Simulation summary

compound; method; remark; static dielectric constant ε_0
amorphous Ca40Al33Si27 oxide; r2SCAN meta-GGA; a learned potential made the glass; 9.84
non-crystalline 57.1HfO2·21.4Al2O3·12.1Sc2O3·9.3Y2O3; r2SCAN meta-GGA; a learned potential made the glass; 17.4